| compound | system | method | remark | result |
|---|---|---|---|---|
| solid Sn(C5H10NS2)2(tBu)2 (C5H10NS2 has SMILES CC(C)N(C)C(=S)[S-]) | molecular crystal in the P2/c structure, primitive cell of 2 formula units | r2SCAN+rVV10//rev-vdW-DF2 | the same calculation in rev-vdW-DF2 missed its lab check on differences between like compounds | ΔE_sub (static, no vibrations) 174.5 kJ/mol; Δ_subH at 298 K (approximated by static Δ_subE − 2RT) 169.6 kJ/mol |
| solid Co(tBu-dad)2 | molecular crystal, space group P212121, 4 formula units per primitive cell | r2SCAN+rVV10//rev-vdW-DF2 | the same calculation in rev-vdW-DF2 missed its lab check on differences between like compounds | ΔE_sub (static, no vibrations) 129.6 kJ/mol; Δ_subH at 298 K (approximated by static Δ_subE − 2RT) 124.6 kJ/mol |
| the sublimation 1/2 Mn2(C8H19N2)2(NEt2)2(s) → MnC12H29N3(g) (C8H19N2 has SMILES CC[N-]C(C)(C)CN(C)C) | molecular crystal, space group P-1, 2 formula units per primitive cell | r2SCAN-D4//rev-vdW-DF2 | the same calculation in rev-vdW-DF2 missed its lab check on differences between like compounds; the crystal's bond lengths may be wrong, to judge by measurements | ΔE_sub (static, no vibrations) 149.5 kJ/mol; Δ_subH at 298 K (approximated by static Δ_subE − 2RT) 144.5 kJ/mol |
| sublimation 1/2 Ga2(C7H8NO)2(Me)4(s) → GaC9H14NO(g) (C7H8NO has SMILES CC([O-])c1ccccn1) | molecular crystal in the P2/c structure, primitive cell of 2 formula units | PBE0-D4//rev-vdW-DF2 | the same calculation in rev-vdW-DF2 missed its lab check on differences between like compounds | ΔE_sub (static, no vibrations) 119.8 kJ/mol; Δ_subH at 298 K (approximated by static Δ_subE − 2RT) 114.9 kJ/mol |
| solid In(hfac)(Me)2 | molecular solid, space group I41/a, 8 f.u. per primitive cell, ordered approximation to the disordered crystal | r2SCAN-D4//rev-vdW-DF2 | the same calculation in rev-vdW-DF2 missed its lab check on differences between like compounds; the volume may be wrong, to judge by measurements; a free molecule has an imaginary mode | ΔE_sub (static, no vibrations) 91.0 kJ/mol; sublimation enthalpy ΔH_sub at 298 K 84.7 kJ/mol; static sublimation energy (D4 dispersion term only) 46.2 kJ/mol |
| solid As4O6 (SMILES O1[As]2O[As]3O[As]1O[As](O2)O3) | molecular crystal, space group Fd-3m, 2 formula units per primitive cell | r2SCAN-D4//rev-vdW-DF2 | the same calculation in rev-vdW-DF2 missed its lab check on differences between like compounds | ΔE_sub (static, no vibrations) 128.0 kJ/mol; sublimation enthalpy ΔH_sub at 298 K 123.5 kJ/mol; static sublimation energy (D4 dispersion term only) 60.8 kJ/mol |
| solid Al(hfac)3 | hypothetical P21/c molecular crystal with 4 formula units in the primitive cell, packing taken from the Cr analog | r2SCAN+rVV10//rev-vdW-DF2 | the same calculation in rev-vdW-DF2 missed its lab check on differences between like compounds | ΔE_sub (static, no vibrations) 154.0 kJ/mol; sublimation enthalpy ΔH_sub at 298 K 148.2 kJ/mol |
| the sublimation ZnCl2(s) → ZnCl2(g) | framework structure, space group I-42d, 2 formula units per primitive cell | PBE0-D4//rev-vdW-DF2 | the same calculation in rev-vdW-DF2 missed its lab check on differences between like compounds | ΔE_sub (static, no vibrations) 147.0 kJ/mol; sublimation enthalpy ΔH_sub at 298 K 143.5 kJ/mol; static sublimation energy (D4 dispersion term only) 49.6 kJ/mol |
| solid phase of Mo(C6H6)(CO)3 | molecular crystal in the P21/m structure, primitive cell of 2 formula units | r2SCAN+rVV10//rev-vdW-DF2 | the same calculation in rev-vdW-DF2 missed its lab check on differences between like compounds | ΔE_sub (static, no vibrations) 119.3 kJ/mol; sublimation enthalpy ΔH_sub at 298 K 112.3 kJ/mol |
| solid Al(C7H11N2)(Me)2 (C7H11N2 has SMILES CN(C)Cc1ccc[n-]1) | molecular crystal, space group P21/c, 4 formula units per primitive cell | r2SCAN+rVV10//rev-vdW-DF2 | the same calculation in rev-vdW-DF2 missed its lab check on differences between like compounds | ΔE_sub (static, no vibrations) 100.6 kJ/mol; Δ_subH at 298 K (approximated by static Δ_subE − 2RT) 95.6 kJ/mol |
| solid Cu(C7H10)(tfac) (C7H10 has SMILES C=C(C)C#CCC) | molecular crystal in the P-1 structure, primitive cell of 2 formula units | r2SCAN+rVV10//rev-vdW-DF2 | the same calculation in rev-vdW-DF2 missed its lab check on differences between like compounds | ΔE_sub (static, no vibrations) 131.7 kJ/mol; sublimation enthalpy ΔH_sub at 298 K 127.0 kJ/mol |
| sublimation Cu3(C5H7N2)3(s) → Cu3(C5H7N2)3(g) (C5H7N2 has SMILES Cc1cc(C)[n-]n1) | molecular crystal in the P-1 structure, primitive cell of 2 formula units | rev-vdW-DF2 | this method missed its lab check on differences between like compounds; this functional's sublimation energies depend on the pseudopotentials | ΔE_sub (static, no vibrations) 181.4 kJ/mol; Δ_subH at 298 K (approximated by static Δ_subE − 2RT) 176.4 kJ/mol; intermolecular cohesive energy (molecules fixed in their crystal conformation) 189.0 kJ/mol; molecular relaxation energy (gas-phase minimum minus isolated molecule at its crystal geometry) -7.6 kJ/mol |
| crystalline W(C2HF6P)(CO)5 (C2HF6P SMILES: FC(F)(F)PC(F)(F)F) | molecular crystal in the P-1 structure, primitive cell of 2 formula units | r2SCAN+rVV10//rev-vdW-DF2 | the same calculation in rev-vdW-DF2 missed its lab check on differences between like compounds | ΔE_sub (static, no vibrations) 103.3 kJ/mol; sublimation enthalpy ΔH_sub at 298 K 97.8 kJ/mol |
| sublimation 1/2 In2(C7H8NO)2(Me)4(s) → InC9H14NO(g) (C7H8NO has SMILES CC([O-])c1ccccn1) | hypothetical P2/c molecular crystal with 2 formula units in the primitive cell, packing taken from the Ga analog | r2SCAN+rVV10//rev-vdW-DF2 | the same calculation in rev-vdW-DF2 missed its lab check on differences between like compounds | ΔE_sub (static, no vibrations) 157.9 kJ/mol; Δ_subH at 298 K (approximated by static Δ_subE − 2RT) 152.9 kJ/mol |
| solid Nb(acac)(OMe)2Cl2 | molecular crystal in the P21/c structure, primitive cell of 4 formula units | rev-vdW-DF2 | this method missed its lab check on differences between like compounds; this functional's sublimation energies depend on the pseudopotentials | ΔE_sub (static, no vibrations) 114.8 kJ/mol; Δ_subH at 298 K (approximated by static Δ_subE − 2RT) 109.9 kJ/mol; intermolecular cohesive energy (molecules fixed in their crystal conformation) 120.9 kJ/mol; molecular relaxation energy (gas-phase minimum minus isolated molecule at its crystal geometry) -6.1 kJ/mol |
| sublimation Cu2(C12H30N5Si2)2(s) → Cu2(C12H30N5Si2)2(g) (C12H30N5Si2 has SMILES CN(C)C(=N[Si](C)(C)C)N=C([N-][Si](C)(C)C)N(C)C) | molecular crystal in the C2/c structure, primitive cell of 2 formula units | rev-vdW-DF2 | this method missed its lab check on differences between like compounds; this functional's sublimation energies depend on the pseudopotentials | ΔE_sub (static, no vibrations) 179.8 kJ/mol; Δ_subH at 298 K (approximated by static Δ_subE − 2RT) 174.8 kJ/mol; intermolecular cohesive energy (molecules fixed in their crystal conformation) 188.3 kJ/mol; molecular relaxation energy (gas-phase minimum minus isolated molecule at its crystal geometry) -8.5 kJ/mol |
| the sublimation 1/2 Zn2(C7H12NS2)4(s) → ZnC14H24N2S4(g) (C7H12NS2 has SMILES CC1CCN(C(=S)[S-])CC1) | molecular crystal, space group P-1, 1 formula unit per primitive cell | r2SCAN+rVV10//rev-vdW-DF2 | the same calculation in rev-vdW-DF2 missed its lab check on differences between like compounds | ΔE_sub (static, no vibrations) 177.4 kJ/mol; Δ_subH at 298 K (approximated by static Δ_subE − 2RT) 172.5 kJ/mol |
| solid W(NtBu)2(py)2Cl2 | molecular crystal, space group Pna21, 4 formula units per primitive cell | PBE0-D4//rev-vdW-DF2 | the same calculation in rev-vdW-DF2 missed its lab check on differences between like compounds | ΔE_sub (static, no vibrations) 143.5 kJ/mol; Δ_subH at 298 K (approximated by static Δ_subE − 2RT) 138.6 kJ/mol; static sublimation energy (D4 dispersion term only) 142.1 kJ/mol |
| solid Si5H8Cl4 (SMILES Cl[SiH2][Si]([SiH2]Cl)([SiH2]Cl)[SiH2]Cl) | molecular crystal, space group I-4, 1 formula unit per primitive cell | PBE0-D4//rev-vdW-DF2 | the same calculation in rev-vdW-DF2 missed its lab check on differences between like compounds | ΔE_sub (static, no vibrations) 113.3 kJ/mol; sublimation enthalpy ΔH_sub at 298 K 107.0 kJ/mol; static sublimation energy (D4 dispersion term only) 124.6 kJ/mol |
| solid Sn(C6H10NS2)2(C4H9)2 (C6H10NS2 has SMILES S=C([S-])N1CCCCC1, C4H9 has SMILES [CH2-]CCC) | molecular crystal in the C2/c structure, primitive cell of 2 formula units | r2SCAN-D4//rev-vdW-DF2 | the same calculation in rev-vdW-DF2 missed its lab check on differences between like compounds | ΔE_sub (static, no vibrations) 165.0 kJ/mol; Δ_subH at 298 K (approximated by static Δ_subE − 2RT) 160.1 kJ/mol; static sublimation energy (D4 dispersion term only) 100.8 kJ/mol |
| solid Hf(C12H20N)(C7H7) (C12H20N has SMILES CC(C)(C)c1ccc(C(C)(C)C)[n-]1, C7H7 has SMILES C1=CC=C[CH-]C=C1) | hypothetical P21/c molecular crystal with 4 formula units in the primitive cell, packing taken from the Zr analog | r2SCAN-D4//rev-vdW-DF2 | the same calculation in rev-vdW-DF2 missed its lab check on differences between like compounds | ΔE_sub (static, no vibrations) 105.4 kJ/mol; Δ_subH at 298 K (approximated by static Δ_subE − 2RT) 100.4 kJ/mol; static sublimation energy (D4 dispersion term only) 70.4 kJ/mol |
| solid Al(iPr-guan)2(NMe2) | molecular crystal in the C2/c structure, primitive cell of 2 formula units | r2SCAN-D4//rev-vdW-DF2 | the same calculation in rev-vdW-DF2 missed its lab check on differences between like compounds | ΔE_sub (static, no vibrations) 121.0 kJ/mol; Δ_subH at 298 K (approximated by static Δ_subE − 2RT) 116.0 kJ/mol; static sublimation energy (D4 dispersion term only) 84.4 kJ/mol |
| solid Y(C12H19N2)(C5H5)2 (C12H19N2 has SMILES CC(C)[N-]C(NC(C)C)=C1C=CC=C1) | molecular crystal in the P21/c structure, primitive cell of 4 formula units | r2SCAN+rVV10//rev-vdW-DF2 | the same calculation in rev-vdW-DF2 missed its lab check on differences between like compounds | ΔE_sub (static, no vibrations) 153.5 kJ/mol; Δ_subH at 298 K (approximated by static Δ_subE − 2RT) 148.6 kJ/mol |
| solid In(CH2SiMe3)3 (CH2SiMe3 has SMILES C[Si](C)(C)[CH2-]) | molecular crystal in the P-1 structure, primitive cell of 2 formula units | r2SCAN-D4//rev-vdW-DF2 | the same calculation in rev-vdW-DF2 missed its lab check on differences between like compounds | ΔE_sub (static, no vibrations) 110.4 kJ/mol; sublimation enthalpy ΔH_sub at 298 K 105.1 kJ/mol; static sublimation energy (D4 dispersion term only) 77.9 kJ/mol |